DFT results

Within r2SCAN+rVV10//rev-vdW-DF2, N2H4(ads) → 2 NH2(ads) on Ru(10-15) with 8.9 preadsorbed O atoms per nm² (1.35 nm² cell) (remark: not checked against measurements; the layer rearranges into a higher form than its reference, and a lower one may exist; the search may have missed a lower arrangement of the layer) is found to have a reaction energy (each species adsorbed separately) of -0.79 eV.